[GAM] Ti2ZnN (P63/mmc), (10-10) surface, 12.9 Å film: D(E) averaged from about 0.2 eV below to about 0.2 eV above E_F = 0.689 states/eV per atom
[DFT (r2SCAN)] ScZrRu2 (110) surface (Fm-3m), 9.0 Å film: surface energy γ = 2.3 J/m²
[PET-OMat-S (machine-learned potential)] WCrFeAl (110) surface (F-43m), 4.1 Å film: surface energy γ = 2.3 J/m²
[hybrid DFT (HSE06)] SrLa2Ag (110) surface (P4mm), 5.3 Å film: D(E) averaged from about 0.2 eV below to about 0.2 eV above E_F = 0.746 states/eV per atom